Calculated properties

crystal & case & method & remark & result \\
\hline
gaseous WS & name: tungsten monosulfide & binary-encounter-Bethe (BEB) theory on Hartree-Fock orbitals with an ωB97M-V threshold & not checked against measurements; its ionization threshold is unsure; Hartree-Fock's electronic state may differ from DFT's; a ground state's spin is unsure & electron-impact TICS at 8 eV 0.0798 Å²; electron-impact TICS at 10 eV 0.538 Å²; electron-impact TICS at 12 eV 1.24 Å²; electron-impact TICS at 15 eV 2.97 Å²; electron-impact TICS at 20 eV 5.22 Å²; electron-impact TICS at 30 eV 7.62 Å² \\
bare W(110) slab & reaction Hf(OtBu)4 → C16H35HfO4* + H* (by C-H scission; Hf(OtBu)4 = tetrakis(tert-butoxo)hafnium) at a full inhibitor layer of acetic acid (bound by AcOH → C2H3O2* + ½ H2; 7.4 per nm²), less one molecule per cell,, 1.48 nm² of surface per supercell & rev-vdW-DF2//r2SCAN+rVV10 & not checked against measurements; a higher saddle may lie on the way & saddle-point energy relative to the isolated reactants 2.97 eV; E_a from the adsorbed state 3.48 eV; ΔE_TS, inhibited minus uninhibited surface, each at its best site 5.19 eV \\
Ti at the Σ9 (221)[1-10] symmetric tilt grain boundary in fcc Rh & substituting for Rh, 4.62 solute atoms per nm² & LAK + Landauer transport & the same calculation in r2SCAN missed its lab check on pure metals' clean boundaries; may not be converged & RA_doped − RA_clean 0.233 fΩ m²; Sharvin-corrected specific resistance 0.630 fΩ m²; mean reflection coefficient for electrons 58.9 %; Landauer conductance per unit area 0.9355 ×10¹⁵ S/m² \\
reaction CO2* → CO* + O* on Al/Ni-terminated NiAl(110) precovered with 8.5 CO per nm² & slab area 0.94 × 10⁻¹⁴ cm² per cell & rev-vdW-DF2 & the surface itself rearranges & d_TS(O-C), breaking bond 1.75 Å; imaginary frequency of the transition state (magnitude, rigid slab) 213 cm⁻¹; net Bader charge on the adsorbate in the activated complex -1.59 e; zero-point energy contribution to the forward activation barrier -0.06 eV \\
bare Cu(111) slab & reaction Ru(tmm)(CO)3 → Ru(tmm)(CO)2* + CO* (Ru(tmm)(CO)3 = tricarbonyl(trimethylenemethane)ruthenium) at a full inhibitor layer of aniline (bound by aniline → C6H6N* + ½ H2; 5.4 per nm²), 1.48 nm² of surface per supercell & rev-vdW-DF2//r2SCAN+rVV10 & not checked against measurements; a surface atom is drawn up, over an unknown barrier & reaction energy before product desorption, relative to the separated reactants 1.69 eV \\
amorphous In-Zn-O with In:Zn = 1:3 & In atom (bonded to 6 O at 2.11 to 2.29 Å), quenched structure 4, no defects & HSE06 on r2SCAN geometries & such values missed their lab check, which had only other elements; a learned potential made the glass & ¹¹⁵In quadrupolar coupling constant C_Q 148 MHz \\
bare Mo(110) & C atom (bonded to 3 H and C) of intact adsorbed MeCHO, coverage 0.89 per nm² & PBEsol ΔSCF on r2SCAN+rVV10 geometries & - & C 1s BE (vs. E_F, one-point calibration to experiment) 284.68 eV \\
Si solute atom at the [1-10]-axis Σ11 symmetric tilt CSL boundary on the (113) plane of fcc Ir & one solute per 0.86 nm² of boundary area & RPBE & the same calculation in r2SCAN missed its lab check & solute segregation energy to the lowest-energy site from a substitutional site in bulk Ir (negative if bound) -0.52 eV \\
reaction Al(C2H5)(dmap)* → Al(C2H5)* + dmap* on Al-terminated θ-CuAl2(001) & dmap: 1-dimethylamino-2-propoxide & RPBE//rev-vdW-DF2 & this method puts whole depositions too far uphill & energy of reaction with all species adsorbed separately 0.31 eV \\
bond scission in adsorbed C2H4 to give 2 CH2* on the Al/Sc-terminated surface of Al3Sc(111) & - & RPBE//rev-vdW-DF2 & - & reaction barrier measured from the adsorbed reactant 1.41 eV; E_TS relative to the gas-phase reactant 1.15 eV \\
subsurface interstitial H under the Ni-terminated δ-Ni2Si(100) surface & axes b < a < c, 1.9 H atoms/nm², most stable site 2.15 to 4.3 Å deep & BEEF-vdW on rescaled rev-vdW-DF2 geometries & the same calculation in rev-vdW-DF2 missed its lab check on pure metals; the clean slab may be magnetic & E_abs = E(host + H) − E(host) − ½ E(H2, gas) 1.04 eV \\
4H-silicon carbide & Pd replacing C, 4H polytype, C(h) site, q = +2, no phonon-carrier scattering, defect concentration 1×10²⁰ cm⁻³, directionally averaged & PBEsol (partly with r2SCAN force constants) + T-matrix and Boltzmann transport & the same calculation in r2SCAN missed its lab check on dopants that give free carriers; from a small supercell, whose images affect the defect strongly & lattice thermal conductivity at 300 K with defect scattering from the mass difference only 157 W m-1 K-1 \\